First-principles data

With BEEF-vdW, we obtain for TiCoCu (Cmcm) a volume per atom of 12.9 Å³/atom.
With DFT-PBEsol, we obtain for HfZrMo2Si2 (I4mm) a volume per atom of 16.6 Å³/atom.
Calculations on Mg2ZrPt3 (P4/mmm) with MACE-MPA-0 (machine-learned potential) yield a volume per atom of 16.9 Å³/atom.
Calculations on Ti2AlC (R3m) with HSE12 yield a volume per atom of 13.6 Å³/atom.